Calculated properties

formula & method & remark & activation energy (Ea) relative to the adsorbed reactant state [eV] \\
\hline
dissociation of adsorbed CH3C(C)C(CH)CH3 into adsorbed CH3C(C)C(C)CH3 and H on Ru(10-11) & optB88-vdW//rev-vdW-DF2 & the same calculation in rev-vdW-DF2 missed its lab check & 0.44 \\
dissociation of adsorbed cyclo[C(CH2CH3)CH2CH2CH2CH2CH] into cyclo[C(CH2CH3)CH2CH2CH2CHCH]* and H* on Mo(111) & RPBE//rev-vdW-DF2 & the reactant is unbound in this method, so this means little & 0.21 \\